Simulation summary

Q: What does HSE06-D3(BJ)//r2SCAN+rVV10 give for the etch step CH3F(g) → CH3 (on 1 Si) + F (on 1 Si) (CH3F breaking its C-F bond) on bare Si(100) with tilted surface dimers in a p(2×2) arrangement (1.18 nm² surface cell) (remark: not checked against measurements)?
A: The E_ads before reaction (negative = bound) is -0.41 eV and the E(product) − E(separated reactants) is -3.60 eV.

Task: estimate the rev-vdW-DF2//r2SCAN+rVV10 result for the etch step (*C)3SiH + HCl(g) → (*C)2SiHCl + *CH (HCl breaking the Si-C back bond) on (0001) face of 4H-SiC with one hydrogen atom bonded to every surface silicon atom (0.98 nm² surface cell) (remark: not checked against measurements; on the hexagonally stacked one of this polytype's two terraces).
Answer: adsorption energy E_ads before reaction (negative = exothermic) -0.11 eV and E(product) − E(separated reactants) 1.14 eV

Q: What does rev-vdW-DF2//r2SCAN+rVV10 give for the reaction Si2H6(g) + Cl* → SiH3* + SiH3Cl(g) (exchange with a surface group; the two bonds swap partners) at a surface Ge atom next to Ge on Cl-covered Si(001)-2×1 (2.36 nm² cell) (remark: not checked against measurements)?
A: The E_ads before reaction (negative = bound) is -0.21 eV, the ΔE_rxn from the separated reactants to the separated products is -0.68 eV and the E(adsorbed products) − E(separated reactants), before desorption is -0.50 eV.

Task: estimate the ωB97M-V//r2SCAN+rVV10 result for the reaction O-SiMe2(NMe2)* + H → O-SiMe(NMe2)* + CH4 (ligand's removal by a hydrogen atom; following O-H* + SiMe2(NMe2)2 → O-SiMe2(NMe2)* + HNMe2; the grafted Si is bonded to one O of the surface) on α-cristobalite SiO2(101) with 4.9 single silanols per nm² (1.63 nm² cell) (remark: not checked against measurements).
Answer: E_ads before reaction (negative = bound) 0.05 eV, ΔE_rxn from the separated reactants to the separated products -0.48 eV, E(adsorbed products) − E(separated reactants), before desorption -0.67 eV and energy required to desorb the gaseous product 0.19 eV

Q: What does r2SCAN+rVV10 give for the reaction Ga(C2H5)3(g) → Ga(C2H5)2* + C2H5* (dissociative adsorption) at the two atoms of one dimer (bare As and bare As) on clean GaAs(001)-c(4×4)β surface (the block's central dimer, A_cell = 1.28 nm²) (remark: not checked against measurements)?
A: The E_ads before reaction (negative = bound) is -0.82 eV and the energy of the product relative to the separated reactants is -1.56 eV.

Task: estimate the HSE06-D3(BJ)//r2SCAN+rVV10 result for the reaction H(g) + Cl* → HCl(g) (abstraction by a radical) at a surface Si atom on Cl-covered Si0.75Ge0.25(001)-2×1, strained to the lattice of Si (−1.0%) (2.36 nm² cell) (remark: not checked against measurements; one random arrangement of the alloy).
Answer: E_ads before reaction (negative = bound) -0.02 eV, ΔE_rxn from the separated reactants to the separated products -0.32 eV, E(adsorbed products) − E(separated reactants), before desorption -0.62 eV and energy required to desorb the gaseous product 0.30 eV

Task: estimate the rev-vdW-DF2//r2SCAN+rVV10 result for the etch step (*N)2(*NH)Si(NH2) + H2O(g) → (*N)(*NH)Si(NH2)(OH) + *NH (H2O breaking the Si-N back bond (to *N)) on β-Si3N4(0001) surface with 6.0 NH2 and 6.0 NH groups per nm² (1.50 nm² surface cell) (remark: not checked against measurements).
Answer: E_ads before reaction (negative = bound) -0.44 eV, E(product) − E(separated reactants) 1.07 eV and energy of reaction at the most stable site found, referenced to the separated reactants 0.04 eV

Q: What does r2SCAN+rVV10 give for the etch step CF3I(g) → CF3 (on 1 O and 1 Ti) + I (on 1 Ti) (CF3I breaking its C-I bond) on clean TiO2-terminated (001) surface of tetragonal SrTiO3 (1.21 nm² surface cell) (remark: not checked against measurements)?
A: The E_ads before reaction (negative = bound) is -0.59 eV and the E(product) − E(separated reactants) is -2.63 eV.

Q: What does rev-vdW-DF2//r2SCAN+rVV10 give for the reaction PH3(g) → PH2* + H* (dissociative adsorption) at the two atoms of one dimer (bare Ge and bare Ge) on Ge0.875Sn0.125 (001) 2x1, clean, fully strained to Ge, in-plane strain −1.9% (2.56 nm² surface cell) (remark: not checked against measurements; one random arrangement of the alloy)?
A: The E_ads before reaction (negative = bound) is -0.80 eV and the energy of the product relative to the separated reactants is -1.15 eV.

Q: What does r2SCAN+rVV10 give for the ligand transfer Cl* + Al(CH3)3 → CH3* + AlCl(CH3)2, which hands CH3 to a top Mg atom (originally bonded to 5 Cl) on (10-14)-oriented MgCl2 surface (1.56 nm² surface cell) (remark: not checked against measurements)?
A: The E_ads before reaction (negative = bound) is -1.16 eV and the ΔE_rxn (separated reactants → separated products) is 0.88 eV.

Task: estimate the r2SCAN+rVV10 result for the ligand transfer F* + Ga(NMe2)3 → NMe2* + GaF(NMe2)2, which hands NMe2 to a top Hf atom (originally bonded to 6 F) on HfF4(100) (1.52 nm² cell) (remark: not checked against measurements).
Answer: E_ads before reaction (negative = bound) -2.77 eV, ΔE_rxn (separated reactants → separated products) -0.05 eV, energy of the adsorbed products relative to the separated reactants, before desorption -2.20 eV and E_des(product) 2.15 eV

Task: estimate the HSE06-D3(BJ)//r2SCAN+rVV10 result for the ligand transfer F* + TiCl4 → Cl* + TiFCl3, which hands Cl to a top Al atom (originally bonded to 5 F) on α-AlF3(01-12) at its fivefold-coordinated site (1.92 nm² surface cell) (remark: not checked against measurements).
Answer: E_ads before reaction (negative = bound) -1.49 eV and energy of the adsorbed products relative to the separated reactants, before desorption -0.38 eV